Computed values

Q: What does r2SCAN ΔSCF on r2SCAN+rVV10 geometries give for a C atom (bonded to 3 H and N; one of 4 alike) of intact adsorbed Hf(NEtMe)4 on amorphous Al2O3 with 7.2 OH groups/nm² (adsorbate coverage of 0.45 per nm²) (remark: its lab check passed, but had no case like this; one small patch, and a learned potential made the glass; the surface is metastable, as it has a lower form; at best metastable, as a reacted form is lower)?
A: The binding energy Eb of the carbon 1s level with respect to the vacuum level of the surface without adsorbates (calibrated to one measured line) is 290.58 eV.

Task: estimate the DD-PBE0 + transition-state theory with r2SCAN prefactors result for interstitial H in amorphous In-Si oxide (In:Si = 14:1) (152-atom sample no. 1) (remark: a learned potential made the glass; the activation energy is too high, to judge by measurements on In-Ga-Zn oxides).
Answer: activation energy for defect diffusion (charge +1, 100–400 °C) 1.25 eV and lg(D0 / cm² s⁻¹), charge state +1, Arrhenius fit over 100–400 °C -1.5

Task: estimate the PBE0-D3(BJ) on r2SCAN+rVV10 geometries result for the reaction Si-O + NH3 → Si-NH2 + H-O of one molecule with one Si-O bond in TiSi2O6 with an amorphous structure (attack on Si bonded to 4 O, cleaving one typical 1.61 Å bond to O that bridges 2 Si at 134°) (remark: not checked against measurements; a learned potential made the glass; other bonds change too; the search is unsure in glasses with a metal; counted from a lower form of the glass).
Answer: initial-state energy (molecule next to the bond) referenced to the free gas and the bare glass -0.99 eV

Q: What does HSE06 on r2SCAN geometries give for a Ga atom (bonded to 5 O; to 6 O without the defect; 3.54 Å from the defect) at interstitial H (charge -1; as H on metal; nearest metals Zn at 1.8 Å, In at 1.8 Å, In at 2.7 Å, Zn at 3.3 Å and Zn at 3.3 Å) in amorphous mixed oxide of indium, gallium and zinc in the atomic proportions 3:2:1 (remark: such values missed their lab check; a learned potential made the glass; usually not the lowest form at this charge)?
A: The ⁷¹Ga C_Q is -25.2 MHz.